Computed values

We ran HSE06 with spin–orbit coupling on p-type carriers in YCu2ScTe4 (space group P2/m, no. 10) and found that its highest power factor over relaxation time (300 K) is 3.8 ×10¹⁰ W/(m K² s), its highest power factor over relaxation time (600 K) is 13 ×10¹⁰ W/(m K² s) and its highest power factor over relaxation time (900 K) is 24 ×10¹⁰ W/(m K² s).
We ran r²SCAN on Hf7TiO16 (space group P-1) (remark: without LO-TO splitting) and found that its top optical phonon is 794 cm-1.
We ran r²SCAN on Ga8As7P (space group F-43m, no. 216) and found that its highest polar longitudinal frequency is 344 cm-1.
When holes in C5H12CuIN2S (space group P-1) is calculated with r2SCAN with spin–orbit coupling (remark: The holes are so heavy that they may hop rather than move in bands, which the calculation assumes), the Seebeck coefficient at 900 K (doping 1e+18 per cm³) is 780 μV/K, the Seebeck coefficient at 900 K (doping 1e+19 per cm³) is 582 μV/K, the Seebeck coefficient at 900 K (doping 1e+20 per cm³) is 383 μV/K and the Seebeck coefficient at 900 K (doping 1e+21 per cm³) is 180 μV/K.